Relaxed structures from a DFT study of the reaction Ti(N(CH3)2)2Cl2* + H* → Ti(N(CH3)2)2Cl* + HCl* on Al-terminated γ-TiAl(110) precovered with 6.6 H per nm²

They can include metastable forms and reference structures, such as a clean host or a free molecule. Learned potentials proposed many of the starting structures, and made any amorphous part.

A slab (Al48H9Ti36), relaxed in rev-vdW-DF2 with the first 48 atoms held:
93
Lattice="12.1905 0 0 -4.0635 11.2331 0 0 0 25" pbc="T T F"
Al 0 1.404 6
Al 4.064 1.404 6
Al 8.127 1.404 6
Al 0 4.212 6
Al 4.064 4.212 6
Al 8.127 4.212 6
Al 0 7.021 6
Al 4.064 7.021 6
Al 8.127 7.021 6
Al 0 9.829 6
Al 4.064 9.829 6
Al 8.127 9.829 6
Ti 2.032 0 7.404
Ti 6.095 0 7.404
Ti 10.159 0 7.404
Ti 2.032 2.808 7.404
Ti 6.095 2.808 7.404
Ti 10.159 2.808 7.404
Ti -2.032 5.617 7.404
Ti 2.032 5.617 7.404
Ti 6.095 5.617 7.404
Ti -2.032 8.425 7.404
Ti 2.032 8.425 7.404
Ti 6.095 8.425 7.404
Al 0 1.404 8.808
Al 4.064 1.404 8.808
Al 8.127 1.404 8.808
Al 0 4.212 8.808
Al 4.064 4.212 8.808
Al 8.127 4.212 8.808
Al 0 7.021 8.808
Al 4.064 7.021 8.808
Al 8.127 7.021 8.808
Al 0 9.829 8.808
Al 4.064 9.829 8.808
Al 8.127 9.829 8.808
Ti 2.032 0 10.212
Ti 6.095 0 10.212
Ti 10.159 0 10.212
Ti 2.032 2.808 10.212
Ti 6.095 2.808 10.212
Ti 10.159 2.808 10.212
Ti -2.032 5.617 10.212
Ti 2.032 5.617 10.212
Ti 6.095 5.617 10.212
Ti -2.032 8.425 10.212
Ti 2.032 8.425 10.212
Ti 6.095 8.425 10.212
Al -0.003 1.395 11.631
Al 4.101 1.438 11.615
Al 8.094 1.384 11.604
Al -0.032 4.184 11.613
Al 4.069 4.24 11.642
Al 8.15 4.208 11.598
Al -0.033 7.017 11.599
Al 4.062 7.005 11.648
Al 8.165 7.039 11.6
Al 0.005 9.841 11.596
Al 4.046 9.79 11.618
Al 8.133 9.856 11.617
Ti 10.085 2.72 13.047
Ti 10.152 5.6 13.018
Ti -2.005 8.507 13.041
Ti 2.128 0.064 13.056
Ti 2.037 2.833 13.069
Ti 6.16 2.872 13.064
Ti 1.892 5.599 13.091
Ti 6.237 5.647 13.076
Ti 1.943 8.379 13.069
Ti 6.175 8.416 13.068
Ti 2.028 11.188 13.062
Ti 6.02 11.188 13.054
H 9.833 1.336 14.346
Al -0.022 1.37 14.296
Al 4.085 4.294 14.297
Al 4.06 6.979 14.293
Al 4.016 9.722 14.328
H 1.855 9.788 14.344
H -2.067 9.898 14.33
Al 8.145 9.908 14.319
Al 7.987 1.359 14.381
H 2.363 1.452 14.358
Al 4.219 1.48 14.365
Al -0.2 4.135 14.368
H 1.643 4.192 14.372
Al 8.292 4.205 14.389
H 6.452 4.251 14.36
Al -0.21 7.022 14.388
H 1.617 7.004 14.37
H 6.497 7.043 14.367
Al 8.332 7.068 14.379
H 5.922 9.798 14.358
Al -0.026 9.854 14.361
